Simulation summary

| formula | symmetry | case | method | e²qQ/h for ¹⁷O [MHz] | atomic spin population (Voronoi partitioning) [electrons] |
|---|---|---|---|---|---|
| monoclinic HfO₂ | P2₁/c | tungsten interstitial defect, charge +3, spin 1/2, about C1 symmetry, nucleus: O with 1 W at 2.03 Å and 3 Hf at 2.14 to 2.22 Å, 2.03 Å from the atom with the most spin | r2SCAN on HSE06 geometries | -2.56 | 0.036 |